First-principles data

When the (101) surface of SiO2 [P-421m] is calculated with r²SCAN, the ionization potential (IP) is 8.34 eV. As measured, SiO2 (amorphous) has an ionisation energy of 9.4 eV.
We ran r2SCAN+rVV10 on MgIrSbS₃(001) [P2₁, No. 4] and found that its ionization potential (IP) is 5.14 eV.
When CaSn₄Te₅(310) [I4/m, No. 87] is calculated with r2SCAN+rVV10, the ionization potential (IP) is 4.34 eV.
When ordered Hf₀.₇₅Ti₀.₂₅O₂(-112) [P-1, No. 2] is calculated with r²SCAN, the ionization potential (IP) is 7.14 eV.
We ran r2SCAN+rVV10 on the (130) surface of LiLuMg18Se16S4 [P4/m] and found that its ionization potential (IP) is 5.62 eV.
We ran r2SCAN+D4 on the (100) surface of RhAsSe [P213] and found that its ionization potential (IP) is 5.13 eV.
We ran r²SCAN on ordered BeSe₀.₅S₀.₅(112) [P-4m2, No. 115] and found that its ionization potential (IP) is 6.44 eV.
We ran r²SCAN on the (100) surface plane of aluminum phosphide (AlP) [P4₂/mnm, No. 136] and found that its ionization potential (IP) is 5.95 eV.
We ran r2SCAN+U on Hf₂TiO₆(110) [P4₂/mnm, No. 136] and found that its ionization potential (IP) is 7.74 eV.
When ordered Sn₀.₅Ge₀.₅O₂(011) [P2/c, No. 13] is calculated with r²SCAN, the ionization potential (IP) is 8.17 eV.
We ran r2SCAN+U on the (011) surface plane of iron(III) tantalate (FeTaO₄) [P2₁/c, No. 14] and found that its ionization potential (IP) is 7.68 eV.
When AlWO₄(20-1) [C2/m, No. 12] is calculated with r2SCAN+U, the ionization potential (IP) is 6.08 eV.
When the (0001) surface of LiInP [P-3m1] is calculated with r²SCAN, the ionization potential (IP) is 3.38 eV.
We ran r2SCAN+rVV10 on Hg₃Te₂I₂(110) [Cmm2, No. 35] and found that its ionization potential (IP) is 5.46 eV.
When SrMo₅O₈(011) [P2₁/c, No. 14] is calculated with r²SCAN, the ionization potential (IP) is 3.26 eV.
We ran r²SCAN on TiGe₂O₆(110) [P4₂/mnm, No. 136] and found that its ionization potential (IP) is 8.05 eV.